AgCoHf4 (P4/mmm, #123) by DFT (r2SCAN) -> formation energy -0.17 eV per atom
O6Sr2TaYb (P2_1/c, #14) by DFT (r2SCAN) -> formation energy -3.38 eV per atom
Cu3AlS4 (P-43m) by hybrid DFT (HSE06) -> theoretical band gap 0.00 eV
CaZr(SO4)3 (R3c) by hybrid DFT (HSE06) -> formation energy -2.11 eV per atom
brownmillerite-type Ca2Co2O5 (Pbcm, #57) by r2SCAN+U -> shear modulus 57 GPa, Young's modulus 148 GPa
M-fergusonite LuNbO4, vanadium replacing niobium by the study of a defect (r2SCAN, along one configuration coordinate) -> width of the defect's emission band at half its height, at 300 K 0.69 eV, defect's Huang-Rhys factor 13.6
Ag2OsSc8 (C2/m, #12) by DFT (r2SCAN) -> theoretical band gap 0.00 eV
SnTi35 (P-6m2, #187) by DFT (r2SCAN) -> net magnetic moment 0.00 μB per atom